{"compound": "bare Al(111)", "system": "band of the symmetric Si-C stretch of CH3 bonded to Si (one mode per cell) at the reacting site before the step SiMe3* → SiMe2* + Me* (earlier: SiMe3(NMe2) dissociates at its bond to NMe2), 1.1 nm² cell", "method": "r2SCAN+rVV10", "d_avg of the bonds involved in the stretching mode [Å]": 1.889, "Cartesian force constant of the bonded pair projected onto the bond axis [eV/Å²]": 13.1}
{"compound": "palladium", "space_group": "Fm3̄m, No. 225", "system": "In on Pd's site at the 1/2⟨110⟩ edge dislocation, b = 1/2⟨110⟩, ξ ∥ ⟨112⟩, (111) glide plane, defect repeated periodically every 9.5 Å along the line", "method": "GGA-PBEsol", "shortest interatomic distance to In in the bulk crystal [Å]": 2.76, "q_Löwdin(In), bulk [e]": -0.56}
{"compound": "O vacancy with 2 added H atoms near the amorphous HfO₂/amorphous SiO₂ interface", "system": "2.7 angstroms inside the HfO₂ (amorphous) from interface 1", "method": "HISS", "remark": "one site in one model; shallow levels aren't counted; the passivant doesn't stay bonded at the defect", "stable charge state at the a-HfO₂ VBM [e]": 4, "thermodynamically stable charge state for EF at the a-HfO₂ CBM [e]": -2}
{"compound": "diamond cubic Si", "space_group": "Fd-3m", "system": "C on Si's site next to Sb on Si's site, net spin 0 μB at charge +1 and 1 μB at charge 0", "method": "DD-r2SCAN", "remark": "the pair isn't bound at some charges", "configuration coordinate displacement ΔQ for the +1/0 transition [amu^½ Å]": 2.19, "largest single-atom relaxation between charge states +1 and 0 [Å]": 0.34}
{"compound": "CH₃OH* → CH₃O* + H* step on the (211) facet of Rh precovered with 1.7 hfac per nm²", "system": "1.78 nm² cell, hfac: hexafluoroacetylacetonate", "method": "r2SCAN+rVV10//rev-vdW-DF2", "remark": "the same calculation in rev-vdW-DF2 missed its lab check on clean surfaces' barriers; the layer has a lower arrangement that the search missed; the search may have missed a lower arrangement of the layer; the slab's lower magnetic state isn't used; the clean surface's cell may differ in width", "coverage-induced shift of the transition-state energy from its clean-surface value, both relative to the gas phase [eV]": 0.17}
{"compound": "amorphous Ga-Zn-O with Ga:Zn = 5:1", "system": "O atom (neighbours Ga at 1.81 Å (which has 4 O), Ga at 1.89 Å (5 O), Ga at 1.96 Å (5 O); 2.74 Å from the defect) at an O vacancy holding one H (charge +1; as H on metal; the missing O was bonded to 3 Ga; nearest metals Ga at 1.9 Å, Ga at 2.0 Å, Ga at 2.1 Å, Ga at 3.0 Å and Ga at 3.5 Å)", "method": "HSE06 on r2SCAN geometries", "remark": "such values missed their lab check; a learned potential made the glass", "NQCC C_Q for ¹⁷O [MHz]": 4.43, "quadrupolar asymmetry parameter ηQ": 0.33}
{"compound": "α-Al2O3", "space_group": "R-3c", "system": "C on Al's site next to C on O's site, in its lowest form at each charge", "method": "HSE", "remark": "the supercell may bias an open shell's anisotropy; not checked against measurements", "dE_f/dε for biaxial strain in the (001) plane, tension positive, q = 0 [meV/%]": 60, "rate of change of the formation energy with uniaxial-stress tensile strain along [100], q = 0, lowest value over orientations [meV/%]": -3, "dE_f/dε for uniaxial stress ∥ [100] (ε > 0 in tension, q = 0, max. over orientations) [meV/%]": 40}
{"compound": "hexagonal lanthanum oxide", "space_group": "P3̄m1, No. 164", "system": "Co(La), charge -1, spin 3/2, about C3v symmetry, nucleus: La with 7 O at 2.33 to 2.81 Å, 3.3 Å from the atom with the most spin, mean of 3 alike", "method": "r2SCAN on HSE06 geometries", "Voronoi spin population of the atom [electrons]": 0.000}
{"compound": "F solute at the Σ9 (114)[11̄0] STGB in bcc W", "system": "interstitial solute, 4.69×10¹⁴ atoms/cm²", "method": "r2SCAN + Landauer transport", "remark": "this method missed its lab check on pure metals' clean boundaries; the solute changed the boundary's structure; may not be converged", "ΔγGB (specific resistance change from the clean GB) [fΩ m²]": 0.44, "resistance–area product (RA) [fΩ m²]": 1.76, "mean reflection coefficient for electrons [%]": 60.5, "Landauer conductance per unit area [×10¹⁵ S/m²]": 0.3433}
{"compound": "reaction Ir(cod)(Cp)* → Ir(Cp)* + cod* on Ir(111) precovered with 7.4 O per nm²", "system": "1.61 nm² cell, cod: 1,5-cyclooctadiene", "method": "optB88-vdW//rev-vdW-DF2", "remark": "the same calculation in rev-vdW-DF2 missed its lab check on clean surfaces' barriers; any barrier to entering the layer is left out; DFT didn't follow the whole path", "transition-state energy relative to the gas-phase reactant [eV]": -0.45}
{"compound": "tungsten disilicide", "space_group": "I4/mmm, No. 139", "system": "S trapped at a vacancy of Si", "method": "RPBE on rescaled r2SCAN geometries", "remark": "not checked against measurements", "log₁₀ cv for 50% S trapping at 100 °C (cv in vacancies per host atom)": -85.1, "log₁₀ cv for 50% S trapping at 400 °C (cv in vacancies per host atom)": -47.4, "log₁₀ cv for 50% S trapping at 800 °C (cv in vacancies per host atom)": -29.9}
{"compound": "Hf₂Si₂O₅N₂ in non-crystalline form", "system": "reaction Hf-O + HCl → Hf-Cl + H-O of one molecule with one Hf-O bond, attack on Hf bonded to 2 N and 3 O, at one 2.04 Å bond chosen for a low-energy TS, the leaving O linking 3 Hf with angles of 100° and 143° to that bond", "method": "r2SCAN+rVV10", "remark": "a learned potential made the glass; the molecule splits at another bond first; the attacked bond doesn't fully break", "zero-point vibrational energy correction to the reaction energy (isolated molecule and bare glass as reactants) [eV]": 0.15}
{"compound": "AlN:Zn,Ti (16.7 and 16.7 cat%, respectively), layered hexagonal structure with the layers fixed flat", "system": "epitaxial constraint: wurtzite-phase (0001), biaxial strain +2%, single quasirandom configuration, Al₃₂Zn₈Ti₈N₄₈", "method": "r2SCAN+rVV10", "ECN of Al": 3.9, "d_mean(Al), bond length [Å]": 1.879, "ECN of Zn": 3.9, "d_mean(Zn), bond length [Å]": 1.985, "ECN of Ti": 4.1, "d_mean(Ti), bond length [Å]": 1.930}
{"compound": "amorphous Ga-Zn-O with Ga:Zn = 1:2", "system": "O atom (bonded to 3 Ga; 3.76 Å from the defect) at interstitial H (charge +1; as a hydroxyl; nearest metals Ga at 2.5 Å, Zn at 2.6 Å, Zn at 2.7 Å, Ga at 2.8 Å and Zn at 3.0 Å)", "method": "r²SCAN", "remark": "not checked against measurements; a learned potential made the glass; includes a lasting rearrangement of the glass; without the cell's charged background, about 0.2 eV higher per unit of positive charge; with the core hole its sign may differ", "O 1s XPS binding energy shift (initial-state approximation) referenced to the mean of all O sites in the defect-free film [eV]": 0.10, "ΔEB(O 1s, initial state) with respect to the same site in the defect-free cell [eV]": -0.07}
{"compound": "breaking of the Si-O bond in a cluster model of SiO₂, Si(OH)F₂-OSiH₃, on reaction with F⁻ in the aqueous phase", "system": "explicit solvation by 4 further H2O, 1 mol dm⁻³ etchant, by an associative mechanism", "method": "r2SCAN-D4/SMD//B3LYP-D4", "remark": "this method missed its lab check", "Gibbs free energy of the fourth intermediate (adduct) relative to the separated reactants at 25 °C [kJ/mol]": 21.4, "Gibbs free energy at 25 °C of the fifth transition structure (breaking Si–O bond) referenced to the infinitely separated reactants [kJ/mol]": 22.7, "product-complex free energy at 25 °C, referenced to the free reactants [kJ/mol]": -13.5}
{"compound": "the reaction CH3N(CH)CH2CN(CH)CH3* → CH3N(C)CH2CN(CH)CH3* + H* on Co(0001)", "method": "r2SCAN+rVV10//rev-vdW-DF2", "remark": "not checked against measurements; its magnetic state may differ from rev-vdW-DF2's", "reaction energy for separately adsorbed reactants and products [eV]": -0.49}